When the scandium aluminum titanium oxide ScAlTiO5 (space group C2/c) is calculated with r2SCAN, the theoretical density is 3.44 g/cm³, the formation energy ΔEcp relative to the most competing phases is 85 meV atom⁻¹ and the E_coh per atom is 6.72 eV/atom.

When Ni2O3H2 (space group R-3m) is calculated with r2SCAN+U+rVV10, the bulk modulus B0 is 98 GPa.